Formula, Case, Method, Remark, "Log10 of the rate of crossing the barrier in s⁻¹ (from the gas at 1 Torr, per free site, 100 °C)", "Log10 of the rate of crossing the barrier in s⁻¹ (from the gas at 1 Torr, per free site, 200 °C)", "Log10 of the rate of crossing the barrier in s⁻¹ (from the gas at 1 Torr, per free site, 300 °C)", "Log10 of the rate of crossing the barrier in s⁻¹ (from the gas at 1 Torr, per free site, 400 °C)", "Log10 of the rate constant of crossing the barrier in s⁻¹ (from the adsorbed state, 100 °C)", "Log10 of the rate constant of crossing the barrier in s⁻¹ (from the adsorbed state, 200 °C)"
α-cristobalite SiO2(101) with 4.9 single silanols per nm², "reaction O-H* + SiF4 → O-SiF3* + HF (first ligand exchange), 1.63 nm² cell", transition-state theory on rev-vdW-DF2//r2SCAN+rVV10, r2SCAN+rVV10 missed its lab check on barriers, -6.3, -4.9, -4.0, -3.3, 1.6, 3.5